{"formula": "Sc2Rh4Pt2B", "sg": "I4/mmm", "case": "neutral Rh-on-Pt antisite, 36-atom cell, from the pure elements", "xc": "SOGGA", "remark": "doubtful: it includes the strain energy of another functional's geometry", "ΔE_f [eV]": 0.56}
{"formula": "Ti2Pt2Se5Te3", "sg": "P3m1", "case": "Te-site Sb (site 2 of 3), 1 out of 9", "xc": "r2SCAN+D3(BJ)", "substitution energy E_sub [eV]": 0.11}
{"formula": "Hf6VBi2", "sg": "P31m", "case": "Bi-site P, 1 out of 6", "xc": "OFR2", "average DOS within approximately ±0.4 eV of the Fermi level [states/eV per atom]": 0.779}
{"formula": "wurtzite-stannite Cu2CdSiS4", "case": "Cd-site W, 1 out of 4", "xc": "r2SCAN+rVV10", "total spin magnetic moment of the cell [μB]": 2, "largest atomic spin magnetic moment [μB]": 1.002}